{"formula": "tetragonal Pd5TlGe", "sg": "#123", "xc": "r2SCAN", "bulk modulus B [GPa]": 151}
{"formula": "monoclinic Pb3(AsO4)2", "sg": "#14", "xc": "r2SCAN", "bulk modulus B [GPa]": 48}
{"formula": "hexagonal Li2Ca3N6", "sg": "#193", "xc": "r2SCAN", "bulk modulus B [GPa]": 75}
{"formula": "tetragonal NH4AlGeO4", "sg": "#82", "xc": "r2SCAN", "bulk modulus B [GPa]": 72}
{"formula": "trigonal RbCoMn2O6", "sg": "#162", "xc": "r2SCAN+U", "bulk modulus B [GPa]": 71}
{"formula": "orthorhombic Sr21La6O26", "sg": "#71", "xc": "r2SCAN", "bulk modulus B [GPa]": 95}
{"formula": "orthorhombic Sc2Ir2GeSi", "sg": "#26", "xc": "r2SCAN", "bulk modulus B [GPa]": 172}
{"formula": "monoclinic SrCaScInTe4", "sg": "#10", "xc": "r2SCAN", "bulk modulus B [GPa]": 37}
{"formula": "RbCuO2", "sg": "Pmmm", "xc": "r2SCAN+U", "bulk modulus B [GPa]": 58}
{"formula": "BiInSnGeTe6", "sg": "R3", "xc": "r2SCAN+rVV10", "bulk modulus B [GPa]": 25}
{"formula": "tetragonal Ir5Sn6Bi", "sg": "#107", "xc": "r2SCAN", "bulk modulus B [GPa]": 151}
{"formula": "cubic La3MgO", "sg": "#221", "xc": "r2SCAN+rVV10", "bulk modulus B [GPa]": 60}
{"formula": "triclinic MoNOF7", "sg": "#2", "xc": "r2SCAN+rVV10", "bulk modulus B [GPa]": 24}
{"formula": "hexagonal InN", "xc": "r2SCAN", "bulk modulus B [GPa]": 140, "experiment": "bulk modulus = 125 GPa (wurtzite, X-ray diffraction)"}
{"formula": "hexagonal CoBe2", "sg": "#189", "xc": "r2SCAN", "bulk modulus B [GPa]": 185}
{"formula": "hexagonal TiTa4B10", "sg": "#191", "xc": "r2SCAN", "bulk modulus B [GPa]": 305}